When a C atom (in C12H16HfN; bonded to 3 H and C; one of 2 alike) of the adsorbed product of the step O-Hf(MeCp)2(OMe)* + NH3 → O-Hf(MeCp)2(NH2)* + MeOH (earlier: Hf(MeCp)2Me(OMe) binds at O-H and loses Me as CH4) on (101) face of alpha-cristobalite SiO2 carrying 4.9 hydroxyls per square nanometre as single silanols (at a coverage of 0.61/nm²) is calculated with HSE06 ΔSCF on r²SCAN+rVV10 geometries (remark: its lab check passed, but had no case like this; the product may have lower forms), the core-level C 1s binding energy (from the vacuum level of the adsorbate-free surface, calibrated to one measured line) is 290.83 eV.
We ran RPBE ΔSCF on r²SCAN+rVV10 geometries on a C atom (in CO; bonded to O, and to Ru of the surface) of reacted COS (split into CO (on Ru) and S (on Ru)) on bare Ru(0001) (coverage 0.99 per nm²) (remark: its lab check passed, but had no case like this; other products may be lower) and found that its core-level C 1s binding energy (from the Fermi level, calibrated to one measured line) is 285.44 eV.